Simulation summary

## Ti6CuGa2 in P-62m, Mg substituting for Ti (12-fold site), 1 in 18
r2SCAN meta-GGA results
density of states N(E) averaged over approximately E$_F$ ± 0.4 eV: 1.003 states/eV per atom

## intermetallic YSc$_3$Zn$_8$ in P3m1
DFT (PBEsol) results
density of states N(E) averaged over approximately E$_F$ ± 0.4 eV: 0.818 states/eV per atom